Simulation summary

We ran r2SCAN on the Ta-Pb compound TaPb2 [Fddd] (+2% uniaxial strain parallel to [010]) and found that its longest center-to-vertex distance in the Pb coordination polyhedron is 3.767 angstrom and its average strain perpendicular to the loading direction is -0.665 %. We ran LDA on AlI2Br [C2/m] and found that its V/N is 37.3 Å^3/atom.